Task: estimate the LDA result for perovskite BaZrO3 with 1 Y for Zr and 1 Nb for Zr in 8 formula units (lowest arrangement found, stress-free, space group P4/m, pseudocubic axes a ≤ b ≤ c) (remark: not checked against measurements).
Answer: lattice constant a 4.138 Å, lattice constant b 4.138 Å, lattice constant c 4.175 Å, volume per formula unit 71.48 Å³ and mean bond angle at the anions that join octahedra 170.8 degrees

Task: estimate the r2SCAN result for a freestanding NW (wire axis ∥ [100], D = 0.97 nm) of Mo3Al [No. 223] (24 atoms per repeat, as Al6Mo18) (remark: magnetic here, unlike the bulk, perhaps spuriously; functionals differ widely on its moments).
Answer: density of states at the Fermi level 0.586 states/(eV atom)

Q: What does PBEsol ΔSCF on r2SCAN+rVV10 geometries give for a C atom (in C2H6In; bonded to 3 H and In; one of 2 alike) of the adsorbed product of the step O-H* + InMe3 → O-InMe2* + CH4 on GaN(0001) with 75% OH and 25% H2O on the top-layer Ga sites (coverage 0.95 per nm²) (remark: its lab check passed, but had no case like this; the slab has an unscreened polarization field; the surface is metastable, as it has a lower form; the slab's own field lowers the top's lines by roughly 0.2 eV against the substrate's; the product may have lower forms)?
A: The core-level C 1s binding energy (from the vacuum level of the adsorbate-free surface, calibrated to one measured line) is 288.66 eV.

Q: What does DD-r2SCAN give for a Te(O) center in bixbyite In2O3 (in its lowest form at each charge) (remark: not checked against measurements)?
A: The transition level above valence band (+2/0) is 2.68 eV, the pressure coefficient of the transition level's height above the valence band (+2/0) is 9 meV/GPa and the pressure coefficient of the transition level's depth below the conduction band (+2/0) is 26 meV/GPa.

Task: estimate the PBEsol on r2SCAN+rVV10 geometries result for a free-standing (101) slab of tetragonal (P42/nmc) Hf0.5Zr0.5O2 with 6 cation layers (indexed on a 3.6 × 3.6 × 5.2 Å cell, Hf and Zr in alternate planes, with 2 H2O taken up on each face, doped with 2 Y for Hf and 1 O vacancy per 45 Å² cell, dopants in the second cation layer at the face with the higher vacuum level before doping) (remark: not checked against measurements).
Answer: solution energy (taking up bixbyite Y2O3 and giving off monoclinic HfO2) -0.364 eV per Y

Q: What does r2SCAN+rVV10 give for a loss peak (mostly the O-H stretch of hydrogen-bonded OH bonded to Si; the lower in wavenumber of 2 such) in the infrared difference spectrum (after less before, reacting groups only, field normal to the surface, 20 cm-1 line width) of the step Zr-O-H* + HfCl4 → Zr-O-HfCl3* + HCl (earlier: ZrCl4 binds at O-H and loses Cl as HCl, then H2O replaces the grafted group's Cl with OH, releasing HCl (three times)) on hydroxylated α-cristobalite SiO2(101) (single silanols, 4.9 OH/nm²) (1.6 nm² cell) (remark: not checked against measurements; the product may have lower forms)?
A: The infrared intensity lost (per cell, as that of one line of the same height) is 95 km/mol.

Q: What does LAK on r2SCAN geometries give for a Zn atom (bonded to 4 O; 3.53 Å from the defect) at an O vacancy holding one H (charge +1; as H on metal; the missing O was bonded to 2 Ga and 2 Zn; nearest metals Zn at 1.8 Å, Ga at 1.9 Å, Ga at 2.4 Å, Zn at 2.4 Å and Ga at 3.5 Å) in non-crystalline In–Ga–Zn oxide with [In]:[Ga]:[Zn] = 1:3:6 (remark: such values missed their lab check; a learned potential made the glass)?
A: The quadrupole coupling C_Q of ⁶⁷Zn is 15.1 MHz.

Task: estimate the TASK on r2SCAN geometries result for Fd-3m Ge with [Be_Ge] = 1.4×10²¹ cm⁻³ (3.12% of lattice sites) (periodic array of neutral dopants, at the undoped r2SCAN lattice, no spin-orbit coupling, conduction band edge taken at L) (remark: not checked against measurements).
Answer: Fermi level below the valence band edge 0.802 eV and Fermi level below the conduction band edge 1.529 eV

Q: What does RPBE on rescaled r2SCAN geometries give for one oxygen atom introduced into the amorphous Ru80P20 structure (in one cell, at the most stable site, with nearby atoms Ru 1.97, Ru 2.01, Ru 2.01, Ru 2.04 Å away, without zero-point energy) (remark: not checked against measurements; a learned potential made the glass)?
A: The solution energy at the most stable site (per atom, from triplet O2 gas) is -0.07 eV.

Task: estimate the r2SCAN+rVV10 result for the reaction SbH3(g) → SbH2* + H* (dissociative adsorption; SbH2 goes to the Sn atom and H to the Ge atom) at the two atoms of one dimer (bare Ge and bare Sn) on 2×1-reconstructed Ge(001), otherwise H-terminated (2.56 nm² cell).
Answer: zero-point correction to the activation barrier (from the adsorbed state) -0.05 eV, zero-point correction to the transition-state energy (relative to the separated reactants) 0.00 eV and zero-point correction to the adsorption energy before reaction 0.05 eV

Task: estimate the LC-ωPBE-D3(BJ)/SMD//B3LYP-D4 result for Si–O bond cleavage in water of the SiON model cluster Si(NH2)(OH)2–OSiH3 by OH⁻ accompanied by N(CH3)4⁺ (3 further explicit waters, etchant at 1 mol/L, its parts already together, associative path) (remark: this method missed its lab check).
Answer: Gibbs energy of the reactant complex relative to the separated reactants (25 °C) -12.1 kJ/mol, Gibbs energy of the first transition state relative to the separated reactants (Si-O forms, 25 °C) 42.1 kJ/mol, Gibbs energy of the first intermediate relative to the separated reactants (adduct, 25 °C) 7.2 kJ/mol, Gibbs energy of the second transition state relative to the separated reactants (H transfer, 25 °C) 19.5 kJ/mol, Gibbs energy of the second intermediate relative to the separated reactants (adduct, 25 °C) -1.2 kJ/mol and Gibbs energy of the third intermediate relative to the separated reactants (adduct, 25 °C) -11.6 kJ/mol

Q: What does r2SCAN give for heavily In-doped Si3Ge (P-4m2) with 3.12% substitution on the Ge sublattice (3.8×10²⁰ cm⁻³) (ordered alloy, periodic array of neutral dopants, at the undoped r2SCAN lattice) (remark: not checked against measurements)?
A: The change from spin-orbit coupling in the Fermi level's depth in the band (undoped host with as many holes in rigid bands) is 0.036 eV.

Q: What does HSE06 give for the (Ca(Hf) + Ta(Hf)) complex in monoclinic HfO2 [No. 14] (charge -2, spin 1/2, about C1 symmetry, nucleus: Hf with 7 O at 2.04 to 2.24 Å, 3.58 Å from the atom with the most spin)?
A: The net spin on the atom (in its Voronoi cell) is 0.002 electrons and the net d spin on the atom (in its PAW sphere) is 0.002 electrons.

Task: estimate the r2SCAN result for an O atom (neighbours Zn at 1.91 Å (which has 4 O), Zn at 1.93 Å (4 O), In at 2.12 Å (4 O); 2.85 Å from the defect) at an O vacancy holding two H (charge 0; as two H on metals; the missing O was bonded to 2 In, 1 Ga and 1 Zn; nearest metals Zn at 2.1 Å, Ga at 2.1 Å, In at 2.2 Å, In at 2.3 Å and In at 3.4 Å) in non-crystalline In–Ga–Zn oxide with [In]:[Ga]:[Zn] = 5:1:3 (remark: such values missed their lab check; a learned potential made the glass).
Answer: quadrupole coupling C_Q of ¹⁷O 4.38 MHz and field-gradient asymmetry η 0.29

Task: estimate the PBEsol result for a single Co adatom on the Al(111) surface whose outermost layer is one-quarter Pt (remark: the same calculation in r2SCAN+rVV10 missed its lab check on metal adatoms; a lower site may have been missed; the adatom is metastable, as it's lower once it enters or rearranges the surface; functionals disagree on its spin; the added element's arrangement is assumed).
Answer: adsorption energy from the free atom (negative if bound) -4.286 eV

Q: What does PBE0-D3(BJ)/SMD//B3LYP-D4 give for the aqueous cleavage of the Ge-O bond of GeH2(GeH3)-OH (a cluster model of germanium) by water (3 further explicit waters, in pure water, associative path) (remark: this method missed its lab check; in ωB97M-V/SMD it lies below a neighboring minimum, so is no barrier from that side)?
A: The Gibbs energy of the first transition state relative to the separated reactants (Ge-O forms and 2 H transfers, 25 °C) is 91.7 kJ/mol and the Gibbs energy of the second transition state relative to the separated reactants (Ge-O breaks and 2 H transfers, 25 °C) is 93.4 kJ/mol.

Q: What does PBEsol + harmonic transition-state theory on rescaled r2SCAN geometries and vibrations give for P diffusing interstitially in TaN [No. 187] (at rest P takes a site of N and pushes that atom out, in the fastest direction, within the (001) plane) (remark: not checked against measurements; the small cell strains the interstitial, raising its energy; the small cell strains the saddle, raising its energy; a lower path may have been missed; most of the impurity would be trapped at vacancies, so a measured diffusivity would be lower)?
A: The log10 of the diffusivity in m²/s (100 °C) is -52.9, the log10 of the diffusivity in m²/s (400 °C) is -32.2, the log10 of the diffusivity in m²/s (800 °C) is -22.8, the activation energy of diffusion (Arrhenius slope at 400 °C) is 3.42 eV and the log10 of the diffusion prefactor D0 in m²/s (400 °C) is -6.6.

Q: What does a mean-field microkinetic model on r2SCAN+rVV10//rev-vdW-DF2 (worse than guessing on published processes) give for thermal ALD of Ni2Al3 on Al-terminated Ni2Al3(10-11) from Ni(CH2CHCH2)Cp, then Al(CH3CH(CH2)CH3)3 (doses: 10 Pa for 2 s then 100 Pa for 10 s, with 5 s purges) (remark: this model missed its lab check; growth from the precursor alone may be false; the model has no sink for the precursor's carbon, so any that stays limits growth; no growth of Ni2Al3, with solid C favoured; that may be false, as this functional puts deposition too far uphill; the co-reactant alone keeps depositing its own metal)?
A: The net Al growth per cycle (400 °C) is 0.048 atoms/nm² and the net Ni growth per cycle (400 °C) is 0.00 atoms/nm².

Task: estimate the optB86b-vdW on r2SCAN geometries result for a Sb(Ni) center in Ni2Si [No. 62] (the lowest of the inequivalent sites) (remark: not checked against measurements).
Answer: solution energy (against bulk Sb and bulk Ni) 4.18 eV

Task: estimate the optB88-vdW//rev-vdW-DF2 result for atomic F adsorbed on the Al-terminated (110) surface of D0₂₃ ZrAl3 (1.47 nm² cell) (remark: not checked against measurements; lies above a mixture of thinner and denser layers in rev-vdW-DF2).
Answer: mean formation energy per adsorbate (4.1 per nm², against F2(g)) -4.50 eV and mean formation energy per adsorbate (6.1 per nm², against F2(g)) -4.46 eV

Q: What does r2SCAN+rVV10 give for polar orthorhombic (Pca21) HfO2 with Al on 6.25% of the cation sites and W on 3.12% of the cation sites (stress-free, one quasi-random Hf29Al2WO64 cell)?
A: The effective coordination number of Al is 5.6, the mean bond length of Al is 1.963 Å, the effective coordination number of Hf is 6.6, the mean bond length of Hf is 2.124 Å, the effective coordination number of W is 5.9 and the mean bond length of W is 1.942 Å.

Task: estimate the DLPNO-CCSD(T)/CBS//B3LYP-D4 plus ωB97M-V/SMD solvation result for the Si-Si bond-breaking attack of NH2O⁻(aq) on the SiH2(OH)-SiH3 cluster model of silicon (3 further explicit waters, etchant at 1 mol/L, associative path) (remark: this method missed its lab check).
Answer: Gibbs energy of the product complex relative to the separated reactants (25 °C) -106.8 kJ/mol

Q: What does r2SCAN+rVV10 give for a Pbcn Hf0.5Zr0.5O2 (001) slab in vacuum (4 cation layers) (indexed on a 5.0 × 5.7 × 5.2 Å cell, Hf and Zr in alternate planes, bare) (remark: not checked against measurements; it may have no barrier to the lower form; only metastable)?
A: The surface energy (mean of both faces) is 1.9 J/m2, the energy relative to the bulk monoclinic (P21/c) phase is 976.7 meV per cation, the energy above the lowest structure found for this film is 9 meV per cation and the magnitude of the difference between its faces' vacuum levels is 0.00 eV.

Task: estimate the r2SCAN+rVV10 result for P21/c HfO2 with 12.5% of the cations replaced by Sc and 6.25% by W (stress-free, one quasi-random Hf26Sc4W2O64 cell) (remark: not checked against measurements).
Answer: shortest edge of the pseudocubic cell 5.073 Å, middle edge of the pseudocubic cell 5.168 Å and longest edge of the pseudocubic cell 5.239 Å

Q: What does PBEsol give for W(Sn) Σ3 (111)/[1-10] symmetric tilt grain boundary, bcc W host with Sn at the boundary (one solute atom per 0.70 nm²) (remark: the same calculation in r2SCAN missed its lab check)?
A: The segregation energy from a substitutional site in bulk W (negative if bound) (most stable site) is -1.51 eV.

Q: What does r2SCAN with a full core hole give for an O atom (neighbours Ga at 1.81 Å (which has 4 O), In at 2.05 Å (6 O), In at 2.08 Å (6 O); 3.52 Å from the defect) at an O vacancy (charge +2; the missing O was bonded to 2 In and 1 Ga; nearest metals Ga at 1.9 Å, In at 2.5 Å, In at 2.8 Å, In at 3.2 Å and In at 3.6 Å) in amorphous oxide of In and Ga in the atomic ratio 2:1 (1 eV broadening, energy scale calibrated to ZnO's measured peak) (remark: such values missed their lab check; a learned potential made the glass; includes a lasting rearrangement of the glass)?
A: The onset of the O K-edge absorption (where the cross-section reaches 0.25 Mb) is 532.45 eV, the centroid of the O K-edge absorption (over 528 to 548 eV) is 538.96 eV, the peak energy of the O K-edge absorption (1st of 2 peaks) is 533.9 eV and the peak energy of the O K-edge absorption (2nd of 2 peaks) is 537.6 eV.

Q: What does r2SCAN give for an In atom (bonded to 6 O at 2.05 to 2.50 Å) in amorphous oxide of In and Zn in the atomic ratio 2:1 (defect-free, quenched sample 5) (remark: such values missed their lab check, which had only other elements; a learned potential made the glass)?
A: The quadrupole coupling C_Q of ¹¹⁵In is 223 MHz and the field-gradient asymmetry η is 0.86.

Task: estimate the RPBE//rev-vdW-DF2 result for SiH2CH3 adsorbed on Si-terminated TaSi2(10-12) precovered with 6.5 I per nm² (1.53 nm² cell) (remark: the same calculation in rev-vdW-DF2 missed its lab check on clean surfaces; an adsorbed state may be short-lived; the search may have missed a lower arrangement of the layer).
Answer: formation energy (against CH4(g), SiH4(g) and H2(g)) 1.95 eV and change in adsorption energy from the clean surface (positive if weaker) 1.99 eV

Q: What does PBE0-D3(BJ)//ωB97X-D3(BJ) give for the gas-phase protolysis Mo(N(CH3)2)4 + (CH3)3CNH2 → Mo((CH3)3CNH)(N(CH3)2)3 + HN(CH3)2 (remark: the same calculation in ωB97M-V missed its lab check on transition metals' reaction enthalpies)?
A: The reaction enthalpy at 298 K is 4.7 kJ/mol.

Task: estimate the r2SCAN result for Ti segregated at the Σ9 (114)[1-10] symmetric tilt grain boundary in fcc Rh (one solute atom per 1.23 nm²) (remark: only its sign was checked against measurements; the host has moments that may be an artifact; the fracture surfaces are metastable).
Answer: Rice-Wang change in the work of separation per solute atom (negative if embrittling) (solute at its most stable site on either fracture surface) -0.27 eV and change in the work of separation per area (solute at its most stable site on either fracture surface) -0.04 J/m²

Task: estimate the HSE06 on r2SCAN geometries result for an O atom (neighbours Ga at 1.82 Å (which has 4 O), Zn at 1.93 Å (3 O), Zn at 1.95 Å (4 O); 3.51 Å from the defect) at an O vacancy holding one H (charge 0; as H on metal; the missing O was bonded to 4 Zn; nearest metals Zn at 2.0 Å, Zn at 2.0 Å, Zn at 2.1 Å, Zn at 2.3 Å and Zn at 3.5 Å) in amorphous Ga-Zn oxide (Ga:Zn = 1:5) (remark: not checked against measurements; a learned potential made the glass; it may ionize in a larger cell; this form is never the stable one in HSE06).
Answer: isotropic ¹⁷O hyperfine coupling -66.3 MHz, principal ¹⁷O hyperfine value (smallest in size) -56.4 MHz, principal ¹⁷O hyperfine value (middle in size) -57.0 MHz and principal ¹⁷O hyperfine value (largest in size) -85.6 MHz

Q: What does HSE06 on r2SCAN geometries give for an O atom (bonded to 3 Ga; 3.04 Å from the defect) at an O vacancy (charge 0; the missing O was bonded to 2 Ga; nearest metals Ga at 1.4 Å, Ga at 1.6 Å, Ga at 2.7 Å, Ga at 3.6 Å and Ga at 3.6 Å) in amorphous Ga2O3 (remark: such values missed their lab check; a learned potential made the glass)?
A: The quadrupole coupling C_Q of ¹⁷O is 6.66 MHz.